Calculated properties

[HSE06 (partly with r2SCAN force constants) + T-matrix and Boltzmann transport] rock salt magnesia, phosphorus at the magnesium position (P_Mg), charge state +3, free-carrier scattering neglected, defect concentration 1 × 10²⁰ cm⁻³ (remark: the same calculation in r2SCAN missed its lab check on dopants that give free carriers; the defect's scattering is probably a little low): mean phonon scattering rate at 2 THz due solely to defect-induced IFC changes = 0.94 ns⁻¹, mean phonon scattering rate at 3 THz due solely to defect-induced IFC changes = 3.9 ns⁻¹, mean phonon scattering rate at 4 THz due solely to defect-induced IFC changes = 12 ns⁻¹, mean phonon scattering rate at 6 THz due solely to defect-induced IFC changes = 120 ns⁻¹, mean phonon scattering rate at 8 THz due solely to defect-induced IFC changes = 130 ns⁻¹, mean phonon scattering rate at 12 THz due solely to defect-induced IFC changes = 200 ns⁻¹
[DFT (PBEsol)] N-doped Pca2₁ HfO₂ with N substituting on 3.12% of the anion sublattice and compensating O vacancies on 1.56% of O sites, monodomain (111) film under 0% biaxial epitaxial strain, Hf₃₂O₆₁N₂ cell, long axis along 1, polarization (relative to fluorite) along 3 (remark: not checked against measurements): elastic constant C44 = 86 GPa, elastic constant C55 = 87 GPa, elastic constant C66 = 123 GPa
[HISS] diamond cubic silicon, tin–silicon complex (Sn_Si–Siᵢ), spin state with total moment 0 μB for defect charge +2 and 1 μB for defect charge +1 (remark: one charge is never the lowest (negative U); such values missed their lab check): relaxation energy in charge state +2, from the equilibrium geometry of charge state +1 = 0.36 eV, electron–phonon coupling strength (Huang–Rhys factor) in charge state +2, from the geometry of charge state +1 = 18, effective vibrational energy ħΩ of the charge +2 state along the +2/+1 configuration coordinate = 20 meV, relaxation energy in charge state +1, from the equilibrium geometry of charge state +2 = 0.19 eV, electron–phonon coupling strength (Huang–Rhys factor) in charge state +1, from the geometry of charge state +2 = 9.5, effective vibrational energy ħΩ of the charge +1 state along the +2/+1 configuration coordinate = 20 meV
[LAK + Boltzmann transport with a constant mean free path] CrB-type HfAl, r2SCAN-relaxed structure, a < c < b (remark: the same calculation in r2SCAN missed its lab check; so anisotropic that a polycrystal's value can lie far from the mean): low-field ordinary Hall constant at 295 K for a field applied along the a direction (positive if hole-like) = 11.9 ×10⁻¹⁰ m³/C, ordinary R_H at 295 K (H ∥ b, low-field limit, negative if electron-like) = 1.18 ×10⁻¹⁰ m³/C, ordinary Hall coefficient R_0 in the low-field limit (T = 295 K, H ∥ c, negative for electrons) = 2.06 ×10⁻¹⁰ m³/C, ordinary Hall effect (OHE) coefficient averaged over orientations at 295 K (weak field, negative for electrons) = 5.04 ×10⁻¹⁰ m³/C